Crystal, System, Functional, Remark, Result
OH-terminated monoclinic HfO2(-111) (2.3 terminal and 2.3 bridging OH nm⁻²), "reaction Ru(tmm)(CO)3 → RuC7H6O3* (in which the surface's O-H bond parts; Ru(tmm)(CO)3 = tricarbonyl(trimethylenemethane)ruthenium) at a full inhibitor layer of (dimethylamino)trimethylsilane (bound by SiMe3(NMe2) + H* → SiC3H9* + C2H7N; 3.1 per nm²), supercell area of 1.31 nm²", optB88-vdW//r2SCAN+rVV10, not checked against measurements; a higher saddle may lie on the way, "transition-state energy (relative to the separated reactants) 3.15 eV; activation barrier (from the adsorbed state) 3.70 eV; shift of the transition-state energy by the inhibitor (inhibited less uninhibited surface, each at its best site) 3.36 eV"
amorphous SiO2 with 4.1 OH/nm², "reaction Ru(tmm)(CO)3 → Ru(tmm)(CO)2* + CO (Ru(tmm)(CO)3 = tricarbonyl(trimethylenemethane)ruthenium) at a full inhibitor layer of phenol (bound by phenol + OH* → C6H5O* + H2O; 4.1 per nm²), less one molecule per cell,, lateral cell area 1.45 nm², under 10 Pa of gas", transition-state theory on ωB97M-V//r2SCAN+rVV10, "not checked against measurements; from a constrained structure, not a true saddle; one patch of a glass that a learned potential made; the constraint may raise the top; the slab has a lower form; with estimated vibrations", log10 of the rate constant of the reaction from the adsorbed state in s⁻¹ (250 °C) -10.5
clean (0001) facet of Ru, "reaction [C6H5N]H* + NiCp2 → [C6H5N]Ni(C5H5)* + CpH (NiCp2 = bis(cyclopentadienyl)nickel) at a full inhibitor layer of aniline (bound by aniline → C6H6N* + ½ H2; 1.9 per nm²), less one molecule per cell,, supercell area of 1.57 nm²", rev-vdW-DF2//r2SCAN+rVV10, not checked against measurements; a higher saddle may lie on the way; a spectator ligand has slipped on or left its metal; its electronic state is in doubt, transition-state energy (relative to the separated reactants) -0.86 eV; activation barrier (from the adsorbed state) 2.35 eV
clean (110) facet of Mo, "reaction C3H4F3S* → C3H4F3* + S* at a full inhibitor layer of CF3C2H4SH (bound by CF3C2H4SH → C3H4SF3* + ½ H2; 5.9 per nm²), supercell area of 1.54 nm²", transition-state theory on r2SCAN+rVV10, this method missed its lab check on layers' densities and losses; the products may lie far above their lowest places; the top and products are at different molecules of the layer; with estimated vibrations, log10 of the reverse rate constant in s⁻¹ (250 °C) 2.6
clean TiN(100), "reaction [C7H6O]* + Mo(CO)6 → [C7H6O]Mo(CO)5* + CO at a full inhibitor layer of benzaldehyde (bound by benzaldehyde → benzaldehyde*; 2.2 per nm²), lateral cell area 1.78 nm², under 10 Pa of gas", transition-state theory on rev-vdW-DF2//r2SCAN+rVV10, not checked against measurements; a higher saddle may lie on the way; its electronic state is in doubt; no saddle was found; the products lie above the transition state; with estimated vibrations, log10 of the reaction probability per collision (250 °C) -9.6
amorphous Al2O3 with 7.2 OH/nm², "MoCl5 adsorbed on a full inhibitor layer of octylphosphonic acid (bound by OctPO3H2 → OctPO3H2*; 4.5 per nm²), supercell area of 1.11 nm²", r2SCAN+rVV10, one patch of a glass that a learned potential made; the reference layer relaxed to a lower form; the slab has a lower form, shortest distance from the molecule's Mo to an inhibitor's H 2.92 Å; height of the precursor's Mo above the undisturbed layer's top heavy atom 0.5 Å; net Bader charge of the adsorbed molecule -0.01 e
W(110) surface covered by half a monolayer of oxygen on triply coordinated sites in a (2×1) pattern, "reaction Ru(EtCp)2 → C14H17Ru* + H* (by C-H scission, with the H going to the surface's O; Ru(EtCp)2 = bis(ethylcyclopentadienyl)ruthenium), supercell area of 1.13 nm²", r2SCAN+rVV10, -, length of the new H-O bond in the product 1.02 Å
clean (111) facet of Cu, "reaction Ru(EtCp)(dmpd) → Ru(dmpd)* + EtCp* (Ru(EtCp)(dmpd) = (2,4-dimethylpentadienyl)(ethylcyclopentadienyl)ruthenium) at a full inhibitor layer of 3-hexyne (bound by hexyne → C6H9* + ½ H2; 2.7 per nm²), supercell area of 1.48 nm²", rev-vdW-DF2//r2SCAN+rVV10, "not checked against measurements; a surface atom is drawn up, over an unknown barrier; from a constrained structure, not a true saddle", "transition-state energy (relative to the separated reactants) 2.88 eV; activation barrier (from the adsorbed state) 3.45 eV; shift of the transition-state energy by the inhibitor (inhibited less uninhibited surface, each at its best site) 2.38 eV"
amorphous Ta2O5 at an OH density of 4.7 per nm² on which Mo(C6H6)2 has bound as O-Mo(C6H6)(C6H6·H)* by taking H from a surface O-H*, "reaction Mo(C6H6)(C6H6·H)* + H2 → MoH(C6H6)* + C6H6·H2, supercell area of 1.27 nm²", r2SCAN+rVV10, one patch of a glass that a learned potential made; the slab has a lower form, length of the new Mo-H bond in the product 1.71 Å
"Si(100)-2×1:H, with a single H on every dimer atom", "reaction Hf(OiPr)4 → HfC12H28O4(H)* (in which the surface's Si-H bond parts, with what it took from the surface in brackets; Hf(OiPr)4 = tetraisopropoxohafnium), supercell area of 2.36 nm²", ωB97M-V//r2SCAN+rVV10, r2SCAN+rVV10 missed its lab check on barriers, activation barrier (from the adsorbed state) 0.97 eV; transition-state energy (relative to the separated reactants) 0.06 eV